A (001)-oriented surface of MgTi4O8 (No. 216) (12.6-Å-thick slab) was studied in DFT (r2SCAN), where its density of states N(E) averaged over approximately EF ± 0.2 eV equals 0.394 states/eV per atom. Pb7GaSn (P312) was studied in PET-MAD-S 1.6 (machine-learned potential), where its vt (polycrystal) equals 0.720 km s⁻¹ and its Debye temperature derived from elastic moduli equals 78.64 K. A (100)-oriented surface of FrGaSSe (No. 2) (16.6-Å-thick slab) was studied in DFT (PBEsol), where its E_vac − E_VBM equals 5.20 eV. SnGeO3 (No. 148) was studied in vdW-DF, where its enthalpy of mixing ΔH_mix from the R-3 end members Sn2O3 and Ge2O3 equals 56.37 meV atom⁻¹.